Simulation summary

r²SCAN run on Y₃RhIr₂InSn₂ (space group Amm2, #38) finished: ΔEf = -0.89 eV/atom